With HSE06 hybrid DFT, we obtain for the (0001) surface of Cd1 O3 Pb1 (R-3) (t_film = 10.0 Å) an E_vac − E_VBM of 6.98 eV.
With DFT-LDA, we obtain for Cu1 O1 Se1 Y1 (P4/nmm) (remark: doubtful: it includes the strain energy of another functional's geometry) a ΔE_f of -2.16 eV/atom.